First-principles data

## TaSi2 in P6222, Cu on Si's site, rich limits set by the pure elements or spontaneous vacancies, ignoring other compounds
r2SCAN results
remark: not checked against measurements
dissolution energy of Cu from bulk Cu (Ta-rich): 0.07 eV
dissolution energy of Cu from bulk Cu (Si-rich): 0.76 eV

## the gas-phase reaction GaH2(tBu) → GaH2 + tBu
a collision-limit estimate on PBE0-D3(BJ) results
remark: not checked against measurements
log10 of the upper limit to the high-pressure-limit rate constant (s⁻¹) at 200 °C: -9.3
log10 of the upper limit to the high-pressure-limit rate constant (s⁻¹) at 300 °C: -4.5
log10 of the upper limit to the high-pressure-limit rate constant (s⁻¹) at 400 °C: -1.2

## F-terminated Si(100)-(2×1), one F per dimer atom, etch step (*Si)2SiF2 → the surface without it + SiF2(g) (SiF2 leaving; once the site has reacted with 1 F2), 1.18 nm² cell
HSE06-D3(BJ)//r2SCAN+rVV10 with a ωB97M-V cluster correction results
remark: r2SCAN+rVV10 missed its lab check on barriers; the saddle may be that of another motion
kinetic barrier: 2.73 eV
reverse barrier from the adsorbed products: 0.16 eV
overall barrier including desorption (largest rise from any state to a later one): 3.06 eV

## [TaOF2(OH)3]²⁻ dissolved in water, octahedral, singlet
ωB97M-V/SMD//B3LYP-D4 with 12 explicit outer waters results
Σq_IAO(outer H2O): -0.45 e

## In-Ga-Zn oxide (amorphous, 1:3:2 metal atomic ratio), O atom (bonded to 2 Ga and 2 Zn; 2.94 Å from the defect) at an O vacancy (charge 0; the missing O was bonded to 1 In, 1 Ga and 1 Zn; nearest metals Zn at 1.5 Å, Ga at 1.6 Å, In at 2.5 Å, Ga at 3.1 Å and Ga at 3.1 Å)
r2SCAN results
remark: such values missed their lab check; a learned potential made the glass
NQCC C_Q for ¹⁷O: -2.70 MHz
asymmetry parameter η of the electric field gradient tensor: 0.30

## vacancy-compensated Gd-doped Pca2₁ Hf0.5Zr0.5O2, Gd on 6.25% of cation sites and vacancies on 1.56% of O sites, (111) film at +2% biaxial strain, one quasi-random Hf15Zr15Gd2O63 cell, single domain, axis 1 the long one and 3 along the polarization as counted from fluorite
LDA results
remark: not checked against measurements
e33: -1.38 C m⁻²
e31: -1.45 C m⁻²
e32: -1.66 C m⁻²
e15: -0.18 C m⁻²
e24: 0.80 C m⁻²

## (101) face of alpha-cristobalite SiO2 carrying 4.9 hydroxyls per square nanometre as single silanols, S atom (in a molecule with no bond to the surface; bonded to H and C; accepting an H bond from O) of intact adsorbed BuSH, coverage 0.61 per nm²
HSE06 ΔSCF on r2SCAN+rVV10 geometries results
remark: not checked against measurements
core-level S 2p3/2 binding-energy shift (relative to S bonded to H and C in gaseous BuSH): -0.04 eV

## alpha-Al2O3 in R-3c, V_Al-V_O associate, charge -1, atom: Al with 6 O at 1.83 to 1.98 Å, 2.4 Å from the defect
r2SCAN results
Al Bader charge q (ground state): 2.52 e
shift in the QTAIM atomic charge of Al from its value in the defect-free crystal: 0.01 e